Within hybrid DFT (HSE06), the Ge_Si–Te_Si complex in elemental silicon (Si) (total magnetic moment 1 μB for q = +1 and 0 μB for q = 0) (remark: depends on the cell's size; such values missed their lab check) is found to have a reorganization energy in charge state +1, from the optimized geometry of charge state 0 of 0.01 eV, a Huang–Rhys factor in charge state +1, starting from the geometry of charge state 0 of 0.51, a ħω_eff, charge state q = +1, along the +1/0 configuration coordinate of 29 meV, a reorganization energy in charge state 0, from the optimized geometry of charge state +1 of 0.01 eV, a Huang–Rhys factor in charge state 0, starting from the geometry of charge state +1 of 0.50 and a ħω_eff, charge state q = 0, along the +1/0 configuration coordinate of 28 meV.
The Mg_Si–Si_N complex in β-trisilicon tetranitride (N site type: 3 × Si at mean 1.74 Å, spin polarization 0 μB at q = +3 and 1 μB at q = +2) was studied in hybrid DFT (HSE06) (remark: it has rearranged away from the named sites; such values missed their lab check), where its reorganization energy in charge state +3, from the optimized geometry of charge state +2 equals 1.00 eV and its reorganization energy in charge state +2, from the optimized geometry of charge state +3 equals 1.07 eV.
Within hybrid DFT (HSE06), the Ti_Si–Va_Si complex in 4H-carborundum (hk configuration on Si sites, total magnetic moment 3 μ_B for q = -1 and 2 μ_B for q = -2) (remark: the same atoms are lower as another defect; the spin is unsure; such values missed their lab check) is found to have a reorganization energy in charge state -1, from the optimized geometry of charge state -2 of 0.34 eV, a Huang–Rhys factor in charge state -1, starting from the geometry of charge state -2 of 5.8, a ħω_eff, charge state q = -1, along the -1/-2 configuration coordinate of 50 meV, a reorganization energy in charge state -2, from the optimized geometry of charge state -1 of 0.28 eV, a Huang–Rhys factor in charge state -2, starting from the geometry of charge state -1 of 4.8 and a ħω_eff, charge state q = -2, along the -1/-2 configuration coordinate of 48 meV.
The Mg_Hf–H_i complex in monoclinic hafnium(IV) oxide (spin-polarized, total moment 1 μB at charge state -2 and 0 μB at charge state -3, not the lowest-energy structure but a metastable one at charge state -2) was studied in hybrid DFT (HSE06) (remark: one charge is never the lowest (negative U); the pair isn't bound at some charges; such values missed their lab check), where its reorganization energy in charge state -2, from the optimized geometry of charge state -3 equals 1.92 eV.
Within HISS, Co on Al's site in wurtzite AlN (space group P63mc) (net spin 5 μB at charge +1 and 4 μB at charge 0) (remark: such values missed their lab check) is found to have a reorganization energy in charge state +1, from the optimized geometry of charge state 0 of 0.54 eV, a Huang–Rhys factor in charge state +1, starting from the geometry of charge state 0 of 6.2, a ħω_eff, charge state q = +1, along the +1/0 configuration coordinate of 77 meV, a reorganization energy in charge state 0, from the optimized geometry of charge state +1 of 0.58 eV, a Huang–Rhys factor in charge state 0, starting from the geometry of charge state +1 of 6.4 and a ħω_eff, charge state q = 0, along the +1/0 configuration coordinate of 80 meV.
N on O's site next to Zn on Ga's site in InGaZnO4 (space group P2/m) (with its cations ordered, on the O site with 2 Ga + 2 Zn neighbours at a mean 1.99 Å, net spin 2 μB at charge 0 and 1 μB at charge -1, in a metastable form at charge -1) was studied in HISS (remark: one charge is never the lowest (negative U); the pair isn't bound at some charges; such values missed their lab check), where its reorganization energy in charge state 0, from the optimized geometry of charge state -1 equals 0.94 eV, its Huang–Rhys factor in charge state 0, starting from the geometry of charge state -1 equals 26, its ħω_eff, charge state q = 0, along the 0/-1 configuration coordinate equals 30 meV, its reorganization energy in charge state -1, from the optimized geometry of charge state 0 equals 1.10 eV, its Huang–Rhys factor in charge state -1, starting from the geometry of charge state 0 equals 28 and its ħω_eff, charge state q = -1, along the 0/-1 configuration coordinate equals 35 meV.
The Va_O–H_i complex in quartz (silicon(IV) oxide) (space group P3221) (total magnetic moment 0 μB for q = +3 and 1 μB for q = +2) was studied in HISS (remark: one charge is never the lowest (negative U); the pair isn't bound at some charges; an unsure charge correction; such values missed their lab check), where its reorganization energy in charge state +3, from the optimized geometry of charge state +2 equals 2.21 eV, its Huang–Rhys factor in charge state +3, starting from the geometry of charge state +2 equals 67, its ħω_eff, charge state q = +3, along the +3/+2 configuration coordinate equals 29 meV, its reorganization energy in charge state +2, from the optimized geometry of charge state +3 equals 2.64 eV, its Huang–Rhys factor in charge state +2, starting from the geometry of charge state +3 equals 64 and its ħω_eff, charge state q = +2, along the +3/+2 configuration coordinate equals 37 meV.